First-principles data

| compound | case | method | ΔE_sub [eV] |
|---|---|---|---|
| cubic In2Ge2O7 | platinum at the indium position (Pt(In)), 1-in-8 replacement | r2SCAN meta-GGA | 4.5 |